First-principles data

Task: estimate the r2SCAN result for the Mn-Pd-Pt-Zn compound MnPd2Pt2Zn3 (Pmmm).
Answer: net spin moment 0.58 Bohr magnetons per atom

Q: What does MS-B86bl give for the (11-20) face of yttrium iridium oxide (YIr2O6) (P-31m) (film thickness 7.8 Å) (remark: not the ground state; doubtful: the cells may differ in a second way, such as a distortion that only some of them made, so their differences needn't come from the stated change)?
A: The net spin moment is 0.11 Bohr magnetons per atom.

Q: What does HSE12s give for the Co-Pd compound CoPd3 (P4/mmm)?
A: The net spin moment is 0.75 Bohr magnetons per atom.
In experiments on CoPd3 (phase not stated), the saturation moment per atom is 0.85 μB (extrapolated to 0 K and infinite field, magnetic induction).

Task: estimate the r2SCAN result for the Co-Pd compound CoPd2 (I4/mmm).
Answer: net spin moment 0.91 Bohr magnetons per atom

Q: What does r2SCAN give for the (11-20) face of chromium gallium carbide (Cr2GaC) (R3m) (film thickness 7.1 Å) (remark: doubtful)?
A: The net spin moment is 0.45 Bohr magnetons per atom.

Q: What does r2SCAN+rVV10 give for the (0 1 0) face of MnSbS2Cl (Pnma) (film thickness 3.8 Å) (remark: not the ground state)?
A: The net spin moment is 1.00 Bohr magnetons per atom.

Task: estimate the r2SCAN result for the (101) surface of YMn2Ga4 (I4/mmm) (12.1 Å film).
Answer: net spin moment 1.02 Bohr magnetons per atom

Q: What does r2SCAN give for the (100) surface of Eu5Pd2 (C2/c) (8.2 Å film)?
A: The net spin moment is 5.23 Bohr magnetons per atom.

Task: estimate the HSE06 result for the Co-Au compound Co8Au (I4/mmm).
Answer: net spin moment 1.69 Bohr magnetons per atom

Task: estimate the r2SCAN result for the Co-Cu compound CoCu5 (Pm).
Answer: net spin moment 0.29 Bohr magnetons per atom

Task: estimate the rMS-RPBEl result for manganese copper tin sulfide (MnCuSn2S6) (Pm).
Answer: net spin moment 0.44 Bohr magnetons per atom

Q: What does r2SCAN give for the (1 0 0) face of lanthanum manganese iron silicide (LaMnFeSi2) (I-4m2) (film thickness 4.0 Å)?
A: The net spin moment is 1.20 Bohr magnetons per atom.